Calculated properties

Formula	Symmetry	Case	Functional	Remark	Result
VIn2AlO6	R3	neutral vanadium-on-In antisite (site 2 of 2), 40-atom cell	DFT-PBEsol	-	electronic density of states near the Fermi level (within about 0.4 eV) 0.372 states/eV per atom; spin polarisation of the electronic states near the Fermi level 98.54 %; net spin magnetic moment per cell 9.991 Bohr magnetons; highest spin moment of any atom 1.615 Bohr magnetons
Ta2NbMoSe8	Imm2	Br substituting for Se (site 4 of 4), 1 in 16	r²SCAN+D3(BJ)	doubtful: the cells may differ in a second way, such as a distortion that only some of them made, so their differences needn't come from the stated change	electronic density of states near the Fermi level (within about 0.4 eV) 0.470 states/eV per atom
Nb4N5	I4/m	-	DFT-PBEsol	-	electronic density of states near the Fermi level (within about 0.4 eV) 0.237 states/eV per atom
ZrIrSb	P-42m	-	LAK	-	electronic density of states near the Fermi level (within about 0.4 eV) 0.196 states/eV per atom
TiCu5	F-43m	-	DFT-r2SCAN	-	electronic density of states near the Fermi level (within about 0.4 eV) 0.564 states/eV per atom; polycrystalline shear modulus in the Voigt-Reuss-Hill approximation 68.36 GPa; polycrystalline Young's modulus (Hill) 179.2 GPa; C11 234.3 GPa; C12 119.9 GPa; C44 76.99 GPa
Ti4InC2P	P-6m2	Ta substituting for Ti (site 2 of 2), 1 in 16	vdW-DF3-opt1	-	electronic density of states near the Fermi level (within about 0.4 eV) 0.465 states/eV per atom
CoAuAgSn2	P3m1	-	DFT-PBEsol	-	electronic density of states near the Fermi level (within about 0.4 eV) 0.454 states/eV per atom; highest spin moment of any atom 0.000 Bohr magnetons
Hf4SnAsN2	P-6m2	neutral Hf vacancy (site 2 of 2), 32-atom cell	DFT-PBEsol	doubtful	electronic density of states near the Fermi level (within about 0.4 eV) 0.336 states/eV per atom
Cu3Ga	Pm-3m	-	mBEEF	-	electronic density of states near the Fermi level (within about 0.4 eV) 0.285 states/eV per atom
Sr2MgGa2As4	C2/m	-	WC	-	electronic density of states near the Fermi level (within about 0.4 eV) 0.154 states/eV per atom
Sn2SiGe3	I-4m2	neutral Ge vacancy (next to 4 Sn), 30-atom cell	optPBE-vdW	-	electronic density of states near the Fermi level (within about 0.4 eV) 0.176 states/eV per atom
HfPt3Se5Te3	P3m1	As substituting for Te (site 2 of 3), 1 in 9	rVV10	-	electronic density of states near the Fermi level (within about 0.4 eV) 0.307 states/eV per atom
Sr2In2Bi2As	C2/m	Si substituting for Bi, 1 in 8	DFT-PBEsol	-	electronic density of states near the Fermi level (within about 0.4 eV) 0.326 states/eV per atom
Sr2Pd4SnSb3	P-4m2	neutral O interstitial, 30-atom cell	DFT-r2SCAN	-	electronic density of states near the Fermi level (within about 0.4 eV) 0.435 states/eV per atom
ZrTa3C4	Pmmm	-	rev-vdW-DF2	-	electronic density of states near the Fermi level (within about 0.4 eV) 0.317 states/eV per atom
ScTiO	P4/nmm	Sn substituting for Ti, 1 in 8	DFT-PBEsol	-	electronic density of states near the Fermi level (within about 0.4 eV) 0.703 states/eV per atom
Y3NiAl3Ge2	P31m	neutral Ge-on-Al antisite, 27-atom cell	DFT-HSE06	-	electronic density of states near the Fermi level (within about 0.4 eV) 0.352 states/eV per atom
TiCuAl2	R-3m	Zn substituting for Cu (next to 6 Cu and 6 Ti), 1 in 8	DFT-r2SCAN	doubtful: the average over energy may be far from the value at the Fermi level itself, and can even change the other way	electronic density of states near the Fermi level (within about 0.4 eV) 0.705 states/eV per atom
HfPd9Bi2	P4/mmm	neutral Bi-on-Pd antisite (site 1 of 4), 24-atom cell	DFT-r2SCAN	-	electronic density of states near the Fermi level (within about 0.4 eV) 0.653 states/eV per atom
Sc6As5Te	C2/m	-	DFT-r2SCAN	-	electronic density of states near the Fermi level (within about 0.4 eV) 0.223 states/eV per atom
FePt9Ga2	P4/mmm	neutral Pt vacancy (site 3 of 4), 48-atom cell	r²SCAN+rVV10	not the ground state	electronic density of states near the Fermi level (within about 0.4 eV) 0.601 states/eV per atom; spin polarisation of the electronic states near the Fermi level 3.57 %; net spin magnetic moment per cell 19.97 Bohr magnetons; highest spin moment of any atom 3.637 Bohr magnetons
Ta2Ni5	Ibam	-	DFT-HSE06	-	electronic density of states near the Fermi level (within about 0.4 eV) 0.573 states/eV per atom
Au4ZnGe	Fddd	neutral Au-on-Zn antisite, 36-atom cell	DFT-PBEsol	-	electronic density of states near the Fermi level (within about 0.4 eV) 0.366 states/eV per atom
Ti6VSb2	P-62m	neutral N interstitial, 27-atom cell	SCAN+rVV10	-	electronic density of states near the Fermi level (within about 0.4 eV) 0.922 states/eV per atom